compound & space group & case & theory & remark & result \\
\hline
ordered Mg0.75Cd0.25S & P-43m, No. 215 & Cl atom occupying a S lattice site, 1-in-16 replacement & r2SCAN+D3(BJ) & - & substitution energy 1.61 eV \\
titanium niobium carbide (TiNb4C4) & I4/m, No. 87 & - & MACE-MPA-0 (machine-learned potential) & - & bulk modulus 248 GPa \\
TaRu2RhAl2 & P4mm & neutral Ta vacancy (8-fold site), 48-atom cell, from the pure elements & r2SCAN+SOC & doubtful: it includes the strain energy of another functional's geometry & defect formation energy 4.05 eV \\
molybdenum gallium selenide (Mo3GaSe3) & P63/m, No. 176 & Pb atom occupying a Ga lattice site, 1-in-4 replacement & DFT (r2SCAN) & doubtful & substitution energy 0.00 eV \\
silver cadmium tin selenide (Ag2CdSnSe4) & I-42m, No. 121 & Cl atom occupying a Se lattice site, 1-in-20 replacement & r2SCAN+rVV10 & doubtful: it includes the strain energy of another functional's geometry & substitution energy -0.18 eV \\
BaMg2Au intermetallic & Cmcm, No. 63 & (001) slab, 12.6-Å-thick slab & BEEF-vdW & - & work function 3.32 eV \\
Rh3Al intermetallic & P4/mbm, No. 127 & - & v2-sregTM & - & density of states within about 0.4 eV of the Fermi level 0.837 states/eV per atom \\
Ga3Al2P3Sb2 & Imm2, No. 44 & - & hybrid DFT (HSE06) & - & volume 23.6 Å³ per atom \\
Ca2Zn3Al & Cm & - & DFT-LDA & - & density of states within about 0.2 eV of the Fermi level 0.474 states/eV per atom \\
cadmium indium aluminum oxide (Cd3InAlO6) & R3m, No. 160 & neutral Cd vacancy (site 3 of 3), 33 atoms per supercell & DFT-LDA & doubtful: the moment doesn't fit the electron count, so bands are partly filled on this k-mesh & net spin moment of the cell 1.756 μB; largest spin moment on one atom 0.333 μB \\
Sr3Ga3Ge2TaO14 & P321 & neutral Ge vacancy, 46-atom cell & DFT (r2SCAN) & - & net spin moment of the cell 2 μB; largest spin moment on one atom 0.983 μB \\
PdCu5Zn6 intermetallic & Cmmm, No. 65 & neutral Cu vacancy (site 2 of 3), 36 atoms per supercell, pure elements as reference & DFT-LDA & doubtful: it includes the strain energy of another functional's geometry & defect formation energy 1.30 eV \\
V2Ru2Ga intermetallic & Cmcm, No. 63 & - & PET-MAD-S 1.6 (machine-learned potential) & - & volume 13.4 Å³ per atom \\
V3Ru4Ni intermetallic & I4/mmm, No. 139 & - & DFT (PBEsol) & - & lowest optical phonon at the zone centre (negative if imaginary) -53.58 cm⁻¹ \\
NbPd2Al3 intermetallic & P4/mmm, No. 123 & - & PET-OMat-S (machine-learned potential) & - & energy of formation -0.68 eV per atom \\
Ba2CuSi2O7 & P-421m, No. 113 & Bi atom occupying a Si lattice site, 1-in-8 replacement & B3LYP & - & calculated gap between filled and empty levels 2.297 eV; net spin moment of the cell 5 μB; largest spin moment on one atom 0.751 μB \\